NiV2S6 (C2/m) by MACE-MPA-0 (machine-learned potential) (remark: doubtful: it includes the strain energy of another functional's geometry) => formation energy -0.60 eV/atom
monoclinic PdLa4O7 (C2/m), -1% [001] uniaxial strain by DFT (PBEsol) => computed band gap 0.30 eV
monoclinic PtRuCa2O6 (C2/m) by r2SCAN meta-GGA (remark: doubtful) => net magnetic moment 0.20 μB/atom
rhombohedral Ru3TiBa4O12 (R-3m) by r2SCAN meta-GGA => lattice constant a 5.735 Å, lattice constant c 28.42 Å, density 6.722 g/cm³, mean distance to the nearest neighbour 2.162 Å, shortest distance from Ba to its first shell of neighbours 2.812 Å, longest distance from Ba to its first shell of neighbours 2.981 Å